First-principles data

a-Si3N4 with 4.3 NH2/nm² and 4.3 NH/nm², reaction Mo(MeCp)(CO)2(NO) → Mo(MeCp)(CO)(NO)* + CO (Mo(MeCp)(CO)2(NO) = dicarbonyl(methylcyclopentadienyl)(nitrosyl)molybdenum), 1.16 nm² slab cell, gas phase at 10 Pa by transition-state theory on optB88-vdW//r2SCAN+rVV10 (remark: not checked against measurements; its edge-sharing tetrahedra may be unusually reactive; one patch of a glass that a learned potential made; the slab has a lower form) -> Ea for desorption of the gaseous product (Arrhenius, 250 °C) 0.15 eV, log10 of the desorption rate constant of the gaseous product in s⁻¹ at 250 °C 12.3
single gas-phase pair of neutral Ni and Sb atoms, pair energy minus the sum of the isolated-atom energies, lowest state found by scalar-relativistic PBE0 (remark: not checked against measurements) -> interaction potential at an internuclear distance of 2.2 Å -1.845 eV
amorphous 4:1:1 indium-gallium-zinc oxide, O vacancy (charge +1; the missing O was bonded to 3 In and 2 Zn; nearest metals In at 2.4 Å, Zn at 2.4 Å, In at 2.5 Å, Zn at 2.5 Å and In at 2.6 Å) by LAK on r2SCAN geometries (remark: not checked against measurements; a learned potential made the glass; it may ionize in a larger cell; this form is never the stable one in HSE06) -> standard deviation of the complete electron paramagnetic resonance line shape from hyperfine coupling to indium, gallium and hydrogen nuclei 403.2 mT, rms width of the whole ESR spectrum from In, Ga and H hyperfine coupling with the dominant nucleus omitted 24.2 mT, spin participation ratio (as a fraction of a cell of about 170 atoms) 0.045
H at the hcp Ru Σ13 (31-40)[0001] symmetric tilt boundary, solute concentration at the boundary of 1 atom/0.83 nm² by GGA-PBEsol (remark: the same calculation in r2SCAN missed its lab check) -> E_seg at the most stable segregation site, relative to an interstitial site in bulk Ru (negative if bound) -0.21 eV